cubic indium(III) phosphide (space group F-43m, No. 216), under uniaxial tension along [111], all other stress components relaxed
functional: DFT-r2SCAN
length of the most stretched In–P bond at 12.5% tensile strain: 2.794 Å
length of the most stretched In–P bond at 15% tensile strain: 2.878 Å
length of the most stretched In–P bond at 16.4% tensile strain: 2.935 Å
length of the most stretched In–P bond at 17.5% tensile strain: 2.980 Å
length of the most stretched In–P bond at 18.8% tensile strain: 3.044 Å
length of the most stretched In–P bond at 20% tensile strain: 3.109 Å